{"compound": "tetragonal TaTiC2", "space_group": "P4/mmm", "method": "MACE-MPA-0 (machine-learned potential)", "cell volume per atom [Å³/atom]": 11}
{"compound": "YAl2Si2", "space_group": "C2/m", "method": "HSE03", "theoretical electronic band gap [eV]": 0.0, "measured": "YAl2Si2 (CaAl2Si2 type, P-3m1): band gap = 0 eV (a metal, no gap)"}
{"compound": "Dy2CuAu", "space_group": "Fm-3m", "method": "GGA-PBEsol", "lattice constant a [Å]": 6.993, "density ρ [g/cm3]": 11.37, "mean nearest-neighbour distance [Å]": 3.028, "minimum first-shell distance around Au [Å]": 3.028, "longest Au bond length in the first coordination shell [Å]": 3.028}
{"compound": "tetragonal CsLiMnTe2", "space_group": "I-4m2", "method": "WC", "remark": "not the ground state", "largest local spin magnetic moment μ_spin [μB]": 4.342}